Simulation summary

Q: What does HSE06 give for Zr<sub>3</sub>Pb<sub>2</sub>CaO<sub>9</sub> (P4mm) (-1.5% (001) biaxial strain)?
A: The calculated electronic band gap is 3.66 eV.

Task: estimate the HSE06 result for zinc blende gallium(III) arsenide (F-43m).
Answer: calculated electronic band gap 0.91 eV
When it is measured, the band gap is 1.4 eV (cubic, 298 K).

Task: estimate the PBE result for InScYN<sub>3</sub> (P3m1).
Answer: calculated electronic band gap 1.18 eV

Task: estimate the LAK result for rutile TiO2 (P42/mnm).
Answer: calculated electronic band gap 2.40 eV
In the lab, it shows a band gap of 3.0 eV (rutile, bulk).

Q: What does r2SCAN+D3(BJ) give for SnGeO3 (C2/m) (+1.5% biaxial strain in the (001) plane, other dimensions held)?
A: The calculated electronic band gap is 0.93 eV.

Task: estimate the HSE06 result for CuInBr<sub>3</sub> (P2<sub>1</sub>/c).
Answer: calculated electronic band gap 0.00 eV

Q: What does HSE06@PBE give for Li2NbBiO6 (R-3) (+4.5% biaxial strain in the (0001) plane)?
A: The calculated electronic band gap is 2.15 eV.

Task: estimate the HSE06@PBE result for gallium(II) selenide (GaSe) (C2/m).
Answer: calculated electronic band gap 1.37 eV
Experiment gives GaSe (phase not stated) a band gap of 2.02 eV (298 K).

Q: What does BLYP give for NbW2CN2 (P3m1) (at 2 GPa)?
A: The calculated electronic band gap is 0.00 eV.

Task: estimate the HSEsol result for ZrFeLa<sub>2</sub>S<sub>6</sub> (Fm-3m) (using the La<sub>2</sub>FeTiS<sub>6</sub> cell parameters).
Answer: calculated electronic band gap 1.23 eV

Q: What does PBE give for NbCrN (P4/nmm) (-1% biaxial strain in the (001) plane)?
A: The calculated electronic band gap is 0.00 eV.

Task: estimate the optB88-vdW result for ordered In<sub>0.75</sub>Al<sub>0.25</sub>N (Pm).
Answer: calculated electronic band gap 0.41 eV